atomic Nb on Si-terminated NbSi2(10-12) with 9.8 Si per nm² preadsorbed, simulation cell of 1.53 nm² in the surface plane by rev-vdW-DF2 (remark: the surface itself rearranges) => shortest bond from adsorbate Nb to surface Si 2.54 Å, shortest bond from adsorbate Nb to surface Nb 3.11 Å